{"formula": "spinel CdIn2O4", "xc": "r2SCAN", "shear elastic modulus [GPa]": 48, "elastic modulus [GPa]": 129}
{"formula": "vanadium manganese germanide (V6MnGe)", "sg": "Pm-3, no. 200", "xc": "r2SCAN", "average volume per atom [Å3/atom]": 13.1}
{"formula": "silver telluride (AgTe5)", "sg": "Cmcm, no. 63", "xc": "r2SCAN", "calculated density [g cm⁻³]": 6.88, "E_compound − E_competing phases [meV atom⁻¹]": 41, "cohesive energy of the solid [eV per atom]": 2.35, "N(EF) [per eV per atom]": 0.51}
{"formula": "ordered Ga0.75Al0.25N", "sg": "Cm, no. 8", "case": "Cd on the Al site (Cd_Al)", "xc": "r2SCAN, against HSE06's band edges", "EA − EV [eV]": 0.83, "trap depth of the deepest defect level, relative to the nearest band edge [eV]": 0.83}
{"formula": "sodium gadolinium iodide (Na3GdI6)", "sg": "C2, no. 5", "case": "(10-1) surface plane", "xc": "r2SCAN", "surface formation energy [J/m2]": 0.17}
{"formula": "Co-Ga-Al compound CoGa2Al6", "sg": "P-62m, no. 189", "case": "(10-10) surface plane, spin polarization neglected", "xc": "r2SCAN", "work function Φ [eV]": 4.31}
{"formula": "Ti3GaC", "sg": "Pm-3m", "xc": "r2SCAN", "average volume per atom [Å3/atom]": 14.2}
{"formula": "Hf2(CN2)N2", "sg": "P-3m1, no. 164", "xc": "r2SCAN, without spin-orbit coupling, over all directions", "electron effective mass [m0]": 0.90}
{"formula": "Li4MnNbW2O12", "sg": "P1, no. 1", "xc": "r2SCAN", "highest magnetic moment on any atom [μB]": 3.21, "spontaneous magnetization [T]": 0.00, "energy gain of the FM state over the most stable alternative spin configuration [meV per magnetic atom]": -5}
{"formula": "LaYbSe3", "sg": "Cmcm", "xc": "r2SCAN+rVV10", "enthalpy of formation [eV per atom]": -2.13}
{"formula": "Mn-Fe-Al compound Mn2Fe3Al3", "sg": "Cm, no. 8", "xc": "r2SCAN", "calculated density [g cm⁻³]": 5.70, "E_compound − E_competing phases [meV atom⁻¹]": 65, "cohesive energy of the solid [eV per atom]": 4.10, "N(EF) [per eV per atom]": 0.50}
{"formula": "scheelite HfGeO4", "case": "(001) surface plane", "xc": "r2SCAN", "adsorption energy of H2O at a cation site [eV]": -1.02, "adsorption energy of NH3 at a cation site [eV]": -1.08, "relative energy of adsorption ΔEad(H2O) − ΔEad(NH3) at a surface metal or metalloid ion [eV]": 0.06}
{"formula": "Ta3B2", "sg": "P4/mbm", "case": "(221) surface", "xc": "r2SCAN", "surface formation energy [J/m2]": 3.52}
{"formula": "Cu2CdGeSe3S", "sg": "Cm, no. 8", "xc": "HSE06", "calculated band gap [eV]": 1.05}
{"formula": "strontium platinum germanide (Sr2PtGe)", "sg": "P2_1/m, no. 11", "xc": "r2SCAN+rVV10", "enthalpy of formation [eV per atom]": -0.81}
{"formula": "silver magnesium indium sulfide (AgMg2InS4)", "sg": "Cm, no. 8", "xc": "G0W0 with spin-orbit coupling", "calculated band gap [eV]": 2.00}